Task: estimate the r2SCAN result for the asymmetric Σ3 [11̄0] tilt grain boundary with (11 11 1̄)/(115) boundary planes in fcc Rh (remark: may include another fault beside the boundary).
Answer: d_min(Rh-Rh) 2.54 Å